Calculated properties

Task: estimate the HSE06, as a correction to r2SCAN+rVV10 result for the Cr1 Ni1 O8 Pr2 Sr2 (0 0 1) surface (Amm2) (remark: the crystal distorts in a learned potential; 4f levels left out).
Answer: ionisation energy by HSE06 4.27 eV and electron affinity by HSE06 2.51 eV

Task: estimate the HSE06, as a correction to r2SCAN+U+rVV10 result for the barium nickel tungstate (1 1 1) surface (Fm-3m) (remark: about 1.5 eV more on a face of like energy).
Answer: ionisation energy by HSE06 5.49 eV and electron affinity by HSE06 at the most stable face 0.96 eV